First-principles data

DFT-PBEsol run on HfVAl2 in I4/mmm (remark: without LO-TO splitting) finished: highest optical phonon frequency at Γ = 317 cm⁻¹
DFT-r2SCAN run on Cu3Ir4Ge2 in P-3m1, fixed Cu3Co4Ge2 cell (remark: without LO-TO splitting) finished: highest optical phonon frequency at Γ = 321 cm⁻¹
PET-MAD-S 1.6 (machine-learned potential) run on Al5P2As2Sb in R3m (remark: without LO-TO splitting) finished: highest optical phonon frequency at Γ = 447 cm⁻¹
DFT-r2SCAN run on MoN2 in P63/mmc, at 5 GPa (remark: without LO-TO splitting) finished: highest optical phonon frequency at Γ = 1154 cm⁻¹
DFT (LDA) run on TiIrRuSn in I-4m2 (remark: without LO-TO splitting) finished: highest optical phonon frequency at Γ = 246 cm⁻¹
PET-OMAD-S+D3(BJ) (machine-learned potential) run on NbOCl2Br in C2/m (remark: without LO-TO splitting) finished: highest optical phonon frequency at Γ = 406 cm⁻¹
PET-MAD-S 1.6+D3(BJ) (machine-learned potential) run on Ba2SrNAs in P4/mmm (remark: without LO-TO splitting) finished: highest optical phonon frequency at Γ = 198 cm⁻¹
BEEF-vdW run on MoCu2 in P6/mmm (remark: without LO-TO splitting) finished: highest optical phonon frequency at Γ = 244 cm⁻¹
DFT-r2SCAN run on KScO2 in P6_3/mmc, fixed KLuO2 cell (remark: without LO-TO splitting) finished: highest optical phonon frequency at Γ = 552 cm⁻¹
DFT-r2SCAN run on InBi in P4/nmm (remark: doubtful: it relaxed to a cell whose proportions differ from the given one's by over 8%; without LO-TO splitting) finished: highest optical phonon frequency at Γ = 136 cm⁻¹
vdW-DF3-opt1 run on MgZnNa2F6 in Fm-3m (remark: without LO-TO splitting) finished: highest optical phonon frequency at Γ = 571 cm⁻¹
WC run on AuBiS2 in R-3m, +1.5% biaxial strain in the (0001) plane, other dimensions held (remark: without LO-TO splitting) finished: highest optical phonon frequency at Γ = 377 cm⁻¹